DFT results

Within r2SCAN+D3(BJ), ordered Mg0.5Hg0.25Zn0.25S [No. 160] is found to have a V/N of 22.3 Å^3/atom. YZnSbS [R-3m] was studied in PET-OMAD-S+D3(BJ) (machine-learned potential), where its V/N equals 22.8 Å^3/atom.